DFT results

elemental silicon, point defect C_i, charge 0, C2v symmetry, local vibrational mode: the highest of 2 by HSE06 at r2SCAN's lattice → harmonic vibrational frequency (64-site supercell, single k-point) 965 cm⁻¹
gas-phase dissociative electron attachment e⁻ + TaMeCl3 → TaMeCl2 + Cl⁻ by B2GP-PLYP-D3(BJ)//ωB97X-D3(BJ) (remark: not checked against measurements; a ground state's spin is unsure) → thermochemical threshold E_th(0 K) 1.18 eV
reaction Ni(dmap)2(g) + Si2H6(g) → NiSi2(s) + CH3N(CH3)CH2C(CH3)O(g) + CH3CHCH2(g) + CH3NCH2(g) + 3 H2(g) + H2O(g), dmap: 1-dimethylamino-2-propoxide by CCSD(T) with measured sublimation enthalpies and rev-vdW-DF2's formation energy of the solid → 298 K reaction enthalpy 0.03 eV
H_i in a-Ga-Zn-O (Ga:Zn = 2:1), charge: -1, H–Ga bonds: 1.69 Å and 1.76 Å, nearest O to H: 2.45 Å by DFT-r2SCAN (remark: a learned potential made the glass; this method's wavenumbers just missed their lab check) → highest-frequency H vibrational mode (harmonic) 1508 cm⁻¹, Bader net charge on hydrogen -0.46 e
the gas-phase dissociative electron attachment e⁻ + C2H5Br → C2H5⁻ + Br, parent molecule: bromoethane by ωB97M-V//ωB97X-D3(BJ) (remark: not checked against measurements) → thermochemical threshold E_th(0 K) 3.15 eV
the gas-phase dissociative ionization e⁻ + V(OH)3 → V(OH)2 + OH⁺ + 2 e⁻ by r2SCAN-D4//ωB97X-D3(BJ) (remark: not checked against measurements) → thermochemical threshold E_th(0 K) 17.05 eV
zinc(II) oxide, vanadium dopant on a Zn site, charge state +3 by DFT-PBEsol → on-site IFC of V (softest axis) 40.8 eV/Å², intermediate principal on-site spring constant k_mid of vanadium 42.5 eV/Å², on-site force constant of V along the stiffest direction 42.5 eV/Å²
the aqueous oxidation of the Ge-Si bond of Ge(SiH3)(OH)2-SiH3 (a cluster model of SiGe) by peracetic acid with HF, 3 further explicit waters, etchant at 1 mol/L, its parts already together, multistep oxidation by ωB97M-V/SMD//B3LYP-D4 (remark: this method missed its lab check; ωB97M-V's barriers for Ge and SiGe are far above those from measured etch rates) → overall free-energy barrier ΔG‡ (25 °C, largest climb from the reactants or any earlier minimum) 78.8 kJ/mol, log10 of the Eyring rate constant per bond (s⁻¹) at 25 °C and 1 M preassociated etchant -1.0
gaseous GaCl3(C2H4), name: trichloro(ethylene)gallium by ωB97M-V//ωB97X-D3(BJ) (remark: DFT may falsely share the charge between the ion's pieces) → energy change on geometry relaxation after vertical ionization of the neutral (cation breaks into loosely associated fragments) -1.24 eV
gas-phase ion-pair formation e⁻ + SiMe2F(NHSiMe3) → SiMe2F⁻ + NHSiMe3⁺ (rearranged) + e⁻ by PBE0-D3(BJ)//ωB97X-D3(BJ) (remark: not checked against measurements) → thermochemical threshold E_th(0 K) 9.57 eV
W (110), bare, reaction [C2H3O2]* + Hf(OiPr)4 → OiPr* + [C2H3O2]Hf(OiPr)3* (Hf(OiPr)4 = tetraisopropoxohafnium) at a full inhibitor layer of acetic acid (bound by AcOH → C2H3O2* + ½ H2; 7.4 per nm²), 1.48 nm² supercell, gas pressure 10 Pa by transition-state theory on r2SCAN+rVV10 (remark: not checked against measurements; from a constrained structure, not a true saddle; with estimated vibrations) → log10 of the prefactor of the reaction from the adsorbed state in s⁻¹ at 250 °C 10.3, lg(k/s⁻¹) for the reaction starting from the adsorbed state, 250 °C -58.1
gaseous ZrI, name: zirconium monoiodide by ωB97M-V//ωB97X-D3(BJ) (remark: not checked against measurements; a ground state's spin is unsure) → first adiabatic ionization energy 6.46 eV, adiabatic electron affinity 1.26 eV
aqueous cleavage of the Si-O bond of Si(OH)3-OH by HF with acetic acid, associative reaction path, 1 M etchant as a preformed complex, 3 added explicit waters by LC-ωPBE-D3(BJ)/SMD//B3LYP-D4 (remark: this method missed its lab check) → Gibbs free energy of association of the separated reactants into the reactant complex at 25 °C 21.4 kJ/mol, ΔG of TS1 for Si-F bond formation at 25 °C with respect to the separate reactants 51.2 kJ/mol, ΔG for forming the first intermediate, an adduct, from the separate reactants at 25 °C 34.4 kJ/mol, Gibbs energy ΔG of the 2nd intermediate (addition complex) relative to the infinitely separated reactants at 25 °C 18.5 kJ/mol, free energy of adduct intermediate IM3 with respect to the isolated reactants at 25 °C 18.2 kJ/mol, G(TS3, Si-O breaking) − ΣG(isolated reactants) at 25 °C 25.9 kJ/mol
dissociative electron ionisation of an isolated ClF5 molecule into ClF4⁺, atomic fluorine and 2 outgoing electrons by PBE0-D3(BJ)//ωB97X-D3(BJ) (remark: not checked against measurements) → thermochemical threshold E_th(0 K) 12.77 eV
SiO2(101) (α-cristobalite, single SiOH: 4.9 nm⁻²), Si atom (in C4H11OSi; bonded to O and 2 C, and to O of the surface) of the adsorbed product of the step O-H* + SiMe3(OEt) → O-SiMe2(OEt)* + CH4, adsorbate coverage of 0.61 per nm² by HSE06 ΔSCF on r2SCAN+rVV10 geometries (remark: its lab check passed, but had no case like this; the product may have lower forms) → Si 2p3/2 binding energy (referenced to the vacuum level of the adsorbate-free surface, calibrated to one measured line) 107.64 eV, E_B(Si 2p3/2) − E_B(substrate Si 2p3/2) -1.05 eV
reaction SiCH3* → CH3* + Si* on Si-terminated tetragonal WSi2(112) by harmonic transition-state theory on rev-vdW-DF2 (remark: this method missed its lab check on barriers) → decadic logarithm of the forward rate coefficient in s⁻¹ at 200 °C 1.8, decadic logarithm of the forward rate coefficient in s⁻¹ at 300 °C 3.7, decadic logarithm of the forward rate coefficient in s⁻¹ at 400 °C 5.1, log10 of the reverse rate constant in s⁻¹ at 300 °C, per site at unit coverages -0.4
single Ti-for-Si substitution in the terminating Ni/Si plane of NiSi(010), b < a < c setting by rev-vdW-DF2 (remark: this method missed its lab check on pure metals) → Ti-for-Si substitution energy vs. solid titanium and silicon 0.21 eV, segregation energy relative to the equivalent site 5.0 Å below the surface (negative if this site is favored) -0.53 eV
reaction 1/2 [RhCl(PF3)2]2(g) + 1/2 HCOOH(g) → Rh(s) + 2 PF3(g) + 1/2 CO2(g) + HCl(g) by rev-vdW-DF2 (remark: this method missed its lab check, putting depositions too far uphill) → ΔE_rxn (electronic) 1.06 eV, Gibbs free energy change at 200 °C for gaseous reactants and products each at 1 bar -0.98 eV, Gibbs free energy change at 300 °C for gaseous reactants and products each at 1 bar -1.35 eV, Gibbs free energy change at 400 °C for gaseous reactants and products each at 1 bar -1.72 eV
SiC (P63mc), Ti on Si's site at the C core of the Frank partial of vacancy type, 4H polytype, Burgers vector 1/4[0001], line along ⟨11-20⟩, fault plane (0001), lowest core structure found, one defect per 12.3 Å of line by DFT-r2SCAN (remark: this method missed its lab check in Si) → defect–dislocation binding energy at E_F = E_V + 0.57 eV, positive for attraction 1.79 eV, defect–dislocation binding energy at E_F = E_V + 1.74 eV, positive for attraction 1.79 eV
In-doped wurtzite AlN with In on 16.7% of cation sites, (0001) film with ε_xx = ε_yy = +3% in the film plane, one Al40In8N48 SQS supercell, all dipoles reversed together via the layered hexagonal structure by HSE06 on r2SCAN+rVV10 geometries (remark: not checked against measurements) → polarization reversal barrier 301.4 meV per formula unit
slab model of the monoclinic HfO2 (001) surface (P21/c, free-standing, 5 cation layers), no adsorbates by r2SCAN+rVV10 (remark: this method missed its lab check) → interlayer relaxation between cation layers 1 and 2 relative to the bulk (numbered from the surface, averaged over both faces) 1.7 %, interlayer relaxation between cation layers 2 and 3 relative to the bulk (numbered from the surface, averaged over both faces) 1.5 %
amorphous form of InGaZnO4, O atom (neighbours Ga at 1.79 Å (which has 4 O), Zn at 1.91 Å (4 O), Zn at 1.93 Å (4 O)), no defects, quench #5, broadening = 1 eV, energy calibrated to expt. ZnO peak by r2SCAN with a full core hole (remark: such values missed their lab check; a learned potential made the glass) → O K-edge absorption onset at a cross section of 0.25 Mb 532.05 eV, O K-edge XAS centroid (528–548 eV) 538.57 eV, O K-edge XAS peak position (1st of 2 peaks) 535.8 eV, hν at the 2nd of 2 O K-edge absorption maxima 537.6 eV
CCHCH(C)O(ads) → CCHO(ads) + CHC(ads) on Ir(211) by RPBE//rev-vdW-DF2 → barrier height from the adsorbed reactant to the transition state 0.59 eV
N on O's site in amorphous In-Zn oxide (In:Zn = 1:5), mean over sites, Fermi level at the conduction band minimum, against ½N2 and ½O2 by DD-PBE0 (remark: a learned potential made the glass; not checked against measurements, and a related check on crystals missed) → E_f (q = +1) 5.58 eV, E_f (q = -1) 3.76 eV